{"compound": "oxygen vacancy near the a-La2O3/a-HfO2 interface", "system": "interface 1, depth 3.5 Å into a-La2O3, 4 lanthanum neighbors", "method": "r2SCAN meta-GGA", "remark": "one site in one model; a metastable level in HSE06; the glass itself may hold the carrier; a lower electronic state wasn't relaxed; includes a wider rearrangement of the stack; not converged with the cell's size; the same calculation in HSE06 missed its lab check", "Et − Ev (+1/0), a-La2O3 [eV]": 3.70}